Computed values

Q: What does PBE0-D3(BJ) give for gaseous SiCl2(OMe2)?
A: The smallest Si-Cl interatomic distance, central atom to ligand is 2.124 Å, the longest Si–Cl distance from central atom to ligand is 2.140 Å, the central-atom-to-ligand Si-O distance is 2.028 Å, the central Si atomic charge from intrinsic atomic orbitals is 0.54 e and the Q_Bader of the central Si is 1.55 e.

Task: estimate the PBEsol + transition-state theory with r²SCAN vibrations result for Al3V in I4/mmm (0.2 at.% excess V, D022 structure) (remark: the same calculation in r2SCAN missed its lab check on diffusion in compounds; a lower path may exist).
Answer: local Arrhenius slope −k_B ∂ln D/∂(1/T) at 300 °C for net-transport, non-tracer D of whole formula units along c 2.56 eV, log10[D_f.u. (cm² s⁻¹)] for net mass transport, not tracer diffusion, at 100 °C, ∥ c -37.2, log10[D_f.u. (cm² s⁻¹)] for net mass transport, not tracer diffusion, at 300 °C, ∥ c -25.0 and log10[D_f.u. (cm² s⁻¹)] for net mass transport, not tracer diffusion, at 400 °C, ∥ c -21.7

Q: What does HSE06 + Boltzmann transport with a constant mean free path give for Bi3Se4 in R-3m (r2SCAN structure) (remark: the same calculation in r2SCAN missed its lab check; without dispersion, so weakly bound layers or chains may lie too far apart; so anisotropic that a polycrystal's value can lie far from the mean)?
A: The ordinary low-field Hall coefficient R_H for B ∥ a at 295 K (negative for electrons) is -8.09 ×10⁻¹⁰ m³/C, the 295 K low-field ordinary Hall coefficient (B along c, electrons negative, holes positive) is 4.52 ×10⁻¹⁰ m³/C and the direction-averaged ordinary low-field Hall coefficient R_H at 295 K (negative for electrons) is -3.88 ×10⁻¹⁰ m³/C.

Task: estimate the ωB97M-V//ωB97X-D3(BJ) result for gaseous SeH(SiH3) (name: hydrido(silyl)selenium).
Answer: E(cation//cation) − E(cation//neutral) -0.23 eV

Q: What does r²SCAN-D4//ωB97X-D3(BJ) give for an intermediate of the gas-phase ligand exchange MoO2Br2 + AlI3 → MoO2BrI + AlBrI2 (singlet, with both the old and the new bonds) (remark: not checked against measurements)?
A: The relative enthalpy ΔH at 298 K (isolated reactants taken as zero) is -31.0 kJ mol⁻¹.

Task: estimate the rev-vdW-DF2 result for solid Ti(O2CtBu)3(OtBu) (crystallizing as discrete molecules in P21, with Z = 2 for the primitive cell) (remark: this method missed its lab check on differences between like compounds; this functional's sublimation energies depend on the pseudopotentials).
Answer: ΔE_sub (static, no vibrations) 137.6 kJ mol⁻¹, sublimation enthalpy at 298 K, estimated as the static lattice energy magnitude minus 2RT 132.6 kJ mol⁻¹, cohesive energy of the crystal relative to unrelaxed molecules 140.4 kJ mol⁻¹ and energy change on relaxing an isolated molecule from its crystal geometry -2.8 kJ mol⁻¹

Q: What does HSE06 give for the Si(Hf)–v(Hf) center in monoclinic hafnium oxide in P21/c, No. 14 (charge -3, spin 1/2, about C1 symmetry, nucleus: Hf with 7 O at 2.02 to 2.26 Å, 3.65 Å from the atom with the most spin) (remark: the isotropic part lacks core polarization)?
A: The isotropic hyperfine coupling constant of ¹⁷⁷Hf is -1.74 MHz and the b(¹⁷⁷Hf) in A∥ = a + 2b is 0.08 MHz.

Task: estimate the rev-vdW-DF2//r²SCAN+rVV10 result for the reaction C2H3O2* → C2H3O* + O* at a full inhibitor layer of acetic acid (bound by AcOH → C2H3O2* + ½ H2; 7.4 per nm²) on W(110) (clean surface) (1.48 nm² supercell) (remark: r2SCAN+rVV10 missed its lab check on layers' densities and losses).
Answer: activation energy barrier 2.13 eV

Q: What does r²SCAN give for a Ga atom (bonded to 5 O; 2.55 Å from the defect) at interstitial H (charge +1; as a hydroxyl; nearest metals Ga at 2.3 Å, Ga at 2.5 Å, Ga at 2.5 Å, In at 2.6 Å and Zn at 3.0 Å) in a-InGaZnO (In:Ga:Zn = 2:2:1) (remark: not checked against measurements; a learned potential made the glass; without the cell's charged background, about 0.2 eV higher per unit of positive charge; with the core hole its sign may differ)?
A: The initial-state chemical shift of the Ga 1s binding energy from its mean in the defect-free film is 0.11 eV and the ΔE_B(Ga 1s, initial state) with respect to the same site in the defect-free cell is 0.45 eV.

Task: estimate the r²SCAN result for an In atom (bonded to 5 O and 1 H; to 6 O without the defect; 2.13 Å from the defect) at an O vacancy holding one H (charge +1; as H on metal; the missing O was bonded to 2 In, 1 Ga and 1 Zn; nearest metals Ga at 1.7 Å, In at 2.4 Å, Zn at 2.6 Å, In at 2.8 Å and Zn at 3.2 Å) in amorphous InGaZnO4 (a-InGaZnO4) (remark: such values missed their lab check, which had only other elements; a learned potential made the glass).
Answer: nuclear quadrupole interaction constant C_Q(¹¹⁵In) 198 MHz and electric-field-gradient (EFG) asymmetry η 0.41

Q: What does ωB97M-V//ωB97X-D3(BJ) give for the reactant complex of the gas-phase protolysis Rh(acac)(cod) + N2H4 → Rh(NH2NH)(cod) + Hacac (singlet; Hacac: acetylacetone (enol), acac: acetylacetonate, cod: 1,5-cyclooctadiene) (remark: not checked against measurements)?
A: The relative enthalpy ΔH at 298 K (isolated reactants taken as zero) is -27.3 kJ mol⁻¹.

Task: estimate the r²SCAN+rVV10 result for P21/c HfO2 co-doped with 3.12% La on the cation sublattice and 1.56% F on the anion sublattice (fully relaxed, single Hf31LaO63F SQS) (remark: not checked against measurements).
Answer: B_VRH 181 GPa and isotropic aggregate shear modulus, (G_V + G_R)/2 99 GPa

Task: estimate the CCSD(T)//ωB97X-D3(BJ) result for the gas-phase dissociative electron attachment e⁻ + 4-FC6H4NH2 → C6H5FN⁻ (SMILES [NH]c1ccc(F)cc1) + H (parent molecule: 4-fluoroaniline) (remark: not checked against measurements).
Answer: thermodynamic energy threshold E_thr at 0 K 2.20 eV

Q: What does rev-vdW-DF2//r²SCAN+rVV10 give for the reaction Mo(NMe2)4 → C8H23MoN4* + H* (by C-H scission, on the surface's metal atoms; Mo(NMe2)4 = tetrakis(dimethylamido)molybdenum) at a full inhibitor layer of aniline (bound by aniline → C6H6N* + ½ H2; 4.5 per nm²) on pristine (100) surface of TiN (1.78 nm² supercell) (remark: not checked against measurements; from a constrained structure, not a true saddle; the inhibitors move aside, over an unknown barrier)?
A: The saddle-point energy relative to the isolated reactants is 3.88 eV and the transition-state destabilization by the inhibitor (positive if raised), inhibited minus uninhibited surface at their respective best sites is 6.32 eV.

Task: estimate the harmonic transition-state theory on rev-vdW-DF2 result for the reaction AlH(CH3)2* + RhF6* → AlH(CH3)2F* + RhF5* on Al/Rh-terminated RhAl(110) (remark: this method missed its lab check on barriers; a bond is so stretched that an adsorbate may be little more than its pieces; only an estimate, as no saddle converged).
Answer: log10(k_f/s⁻¹) at 200 °C, per site at unit coverages 10.5, log10(k_f/s⁻¹) at 300 °C, per site at unit coverages 10.7 and log10(k_f/s⁻¹) at 400 °C, per site at unit coverages 10.8

Q: What does HSE06 on r²SCAN geometries give for an O atom (bonded to 1 In and 2 Ga; to 2 In and 1 Ga without the defect; 2.06 Å from the defect) at an O vacancy (charge 0; the missing O was bonded to 2 In and 2 Ga; nearest metals Ga at 1.8 Å, In at 1.8 Å, Ga at 2.2 Å, In at 2.8 Å and Ga at 3.5 Å) in amorphous In-Ga oxide (In:Ga = 1:2) (remark: such values missed their lab check; a learned potential made the glass; includes a lasting rearrangement of the glass)?
A: The ¹⁷O quadrupole coupling C_Q (eQV_zz/h) is 4.62 MHz.